## RhSbSc (F-43m)
DFT-r2SCAN results
E_form: -1.05 eV atom⁻¹

## Al4Ga2O9 (C2/m)
DFT-r2SCAN results
E_form: -2.89 eV atom⁻¹

## PbGeF6 (R-3)
PBE0 results
E_form: -2.57 eV atom⁻¹

## MoO6Sc2 (P4_2/mnm)
r2SCAN+U results
E_form: -3.04 eV atom⁻¹

## GeHgS (P2_1/m)
r2SCAN+rVV10 results
E_form: -0.12 eV atom⁻¹

## Li5O5Ta (C2/m)
DFT-r2SCAN results
E_form: -2.53 eV atom⁻¹

## MoRu3 (P-6m2)
DFT (LDA) results
E_form: 0.04 eV atom⁻¹

## AgAl4Cu3Te8 (P1)
r2SCAN+rVV10 results
E_form: -0.39 eV atom⁻¹

## Ag8Sn3GeTe4S8 (Fmm2), no spin
r2SCAN+rVV10 results
E_form: -0.23 eV atom⁻¹

## O28RuTa7Zn8 (P1)
DFT-r2SCAN results
E_form: -2.41 eV atom⁻¹

## As2K3Te4 (C2/c)
DFT-r2SCAN results
E_form: -0.66 eV atom⁻¹

## Au6CdMg3 (P2_1/m)
DFT-r2SCAN results
E_form: -0.44 eV atom⁻¹